WSi2 in I4/mmm, no. 139, N at an interstitial site | r²SCAN + defect scattering theory (remark: not checked against measurements; only the initial slope, as a whole at.% may add far less) | Δρ_0,avg/c in the dilute limit: 92.1 μΩ cm per at.% | a-axis residual resistivity per atomic percent in the dilute limit: 59.6 μΩ cm per at.% | specific residual resistivity along the c axis (dilute limit): 157 μΩ cm per at.%
a bilayer of α-In2Se3 (fourfold side up) on α-In2Se3 (fourfold side down) midway between AbBcA BcAaB and AbBcA CaBbC stacking, sites lettered from the bottom, anions in capitals | optB86b-vdW (remark: not checked against measurements; sensitive to the choice of valence shells) | energy relative to AbBcA BcAaB stacking: 32.91 meV per unit cell | vertical distance between the nearest atomic planes of adjacent layers: 3.073 Å
Gd-doped polar orthorhombic HfO2 (Pca2₁) with Gd on 6.25% of cation sites and charge-compensating vacancies on 1.56% of O sites, (001) film, +2% biaxial strain, Hf30Gd2O63 SQS cell, single domain, axis 1 = long axis, axis 3 ∥ P (fluorite reference) | GGA-PBEsol (remark: not checked against measurements) | piezoelectric coefficient e33: -1.96 C/m² | piezoelectric coefficient e31: -2.77 C/m² | piezoelectric coefficient e32: -1.76 C/m² | piezoelectric coefficient e15: -0.57 C/m² | piezoelectric coefficient e24: 0.43 C/m²
Al-rich antiphase boundary on (1 1 1) with displacement vector 1/2[1 0 0] in fluorite AuAl2 | r²SCAN | largest interstitial void radius (void center to nearest nucleus): 2.60 Å
gas-phase ion-pair dissociation e⁻ + NH2F → NHF⁺ + H⁻ + e⁻ | r²SCAN-D4//ωB97X-D3(BJ) (remark: not checked against measurements; a ground state's spin is unsure) | thermochemical reaction threshold ΔE(0 K): 14.69 eV
Ti3AlC2 MAX phase | r²SCAN + Boltzmann transport (remark: this method missed its lab check) | phonon-limited electrical resistivity along a at 673 K: 32.3 μΩ cm | ρ_c(673 K), phonon-limited: 154 μΩ cm | phonon-limited electrical resistivity at 673 K, averaged over directions: 43.8 μΩ cm
In-Zn-O in the amorphous phase (In:Zn at. ratio 1:5), interstitial H (charge 0; as H on metal; nearest metals Zn at 1.7 Å, Zn at 1.8 Å, Zn at 2.9 Å, Zn at 3.2 Å and Zn at 3.2 Å) | LAK on r²SCAN geometries (remark: not checked against measurements; a learned potential made the glass; this form is never the stable one in HSE06) | standard deviation σ of the entire In, Ga and H hyperfine pattern in ESR: 11.2 mT | standard deviation of the complete electron paramagnetic resonance line shape from hyperfine coupling to all indium, gallium and hydrogen nuclei but the single largest contributor: 5.3 mT | spin-density participation ratio normalised to a cell of about 150 atoms: 0.066
amorphous In-Ga-Zn oxide (In:Ga:Zn = 5:1:6), In atom (bonded to 5 O; 3.46 Å from the defect) at interstitial H (charge -1; as H on metal; nearest metals In at 1.8 Å, Zn at 2.2 Å, Zn at 2.5 Å, Zn at 3.2 Å and In at 3.3 Å) | r²SCAN (remark: not checked against measurements; a learned potential made the glass; usually not the lowest form at this charge; without the cell's charged background, about 0.2 eV higher per unit of positive charge; with the core hole its sign may differ) | In 1s binding energy shift in the initial-state approximation, relative to the In mean in the pristine film: -0.29 eV | initial-state ΔBE(In 1s) vs. the same atom without the defect: -0.11 eV
gas-phase ion-pair formation e⁻ + BH(OEt) → BH⁻ + OEt⁺ (rearranged) + e⁻ | B2GP-PLYP-D3(BJ)//ωB97X-D3(BJ) (remark: not checked against measurements) | thermochemical reaction threshold ΔE(0 K): 11.35 eV
reaction RuCp2* + H* → Ru(Cp)* + CpH* on Ru(0001) precovered with 7.5 H per nm², 1.59 nm² surface supercell | harmonic transition-state theory on r²SCAN+rVV10//rev-vdW-DF2 (remark: the same calculation in rev-vdW-DF2 missed its lab check on clean surfaces' barriers; the path may rise further; only an estimate, as no saddle converged; may be too fast, as any rise to the separated fragments isn't counted) | log10 of the forward reaction rate per site in s⁻¹ at unit coverages and 200 °C: -8.7 | log10 of the forward reaction rate per site in s⁻¹ at unit coverages and 300 °C: -5.0 | log10 of the forward reaction rate per site in s⁻¹ at unit coverages and 400 °C: -2.3
methylated amorphous SiO2 with 2.8 Si-CH3/nm² and 1.4 OH/nm² (model of SiOCH), reaction O-H* + Ru(tmm)(CO)3 → O-Ru(CO)3(tmm·H)* (Ru(tmm)(CO)3 = tricarbonyl(trimethylenemethane)ruthenium), 1.45 nm² surface unit cell | r²SCAN+rVV10 (remark: one patch of a glass that a learned potential made; the saddle may be that of another motion; the slab may have a lower form) | transition-state Bader charge of the reacting O atom: -1.48 e | transition-state Bader charge of the reacting H atom: 0.59 e | transition-state Bader charge of the reacting Ru atom: 0.95 e | transition-state Bader charge of the reacting C atom: -0.17 e
pseudomorphic Ta film on Fe(100), 2 atomic layers | r²SCAN+rVV10 | electronic work function (EWF): 5.05 eV | min. distance, first deposited layer to substrate iron atoms: 2.67 Å | Bader charge per atom in the first layer: 0.49 e | magnitude of the topmost atomic layer's Hirshfeld magnetic moment per atom (spin only): 0.01 Bohr magnetons | top-layer d-band center, ε_d − E_F: 0.95 eV
W/o-Hf0.5Zr0.5O2/W stack in short circuit ((001)-oriented Pca2_1 film, (110)-oriented metal), 8 cation planes thick, ordered alloy, bcc W strained to fit the film, abrupt single-domain model, polarization counted from cubic fluorite, with Nb in place of all the outermost cations and 1/2 O added for each outermost cation at its top interface, polarized toward the top interface | r²SCAN+rVV10 (remark: the same calculation in HSE06 missed its lab check) | n-type Schottky barrier with polarisation pointing away from the interface: 1.56 eV | n-type Schottky barrier with polarisation pointing towards the interface: 1.52 eV | p-type Schottky barrier with polarisation pointing away from the interface: 3.05 eV | hole SBH at the interface on the head side of the polarization vector: 3.08 eV
gas-phase fragmentation of AlCl2(NC4H8) into separated NC4H8⁺ (isomerized) and AlCl2⁻ ions by inelastic electron scattering, ligand: pyrrolidino | ωB97M-V//ωB97X-D3(BJ) (remark: not checked against measurements) | thermochemical reaction threshold ΔE(0 K): 6.77 eV
pseudomorphic Cu film on Ag(110) | r²SCAN+rVV10 (remark: this method missed its lab check on wetting) | ΔE_f (ML 1) per atom vs. unstrained bulk metal, negative for wetting: 0.53 eV | change in surface energy on adding the first monolayer, relative to the bulk metal: 0.72 J/m2 | monolayer binding energy per adatom, relative to atoms in vacuum, for the first ML (> 0 if bound): 3.61 eV | overlayer-to-subsurface energy difference per atom, E_sub − E_surf, for the first ML capped by one substrate layer: -0.02 eV
amorphous TiO2, reaction Ti-O + HF → Ti-F + H-O of one molecule with one Ti-O bond, at one 1.79 Å bond picked for a low product, with the attacked Ti bonded to 5 O, and the leaving O to 2 Ti at an angle of 138° to the bond | r²SCAN on r²SCAN+rVV10 geometries (remark: not checked against measurements; a learned potential made the glass; other bonds change too; the search is unsure in glasses with a metal) | insertion energy of the intact molecule from the gas phase to a site beside the bond in the empty glass: -0.17 eV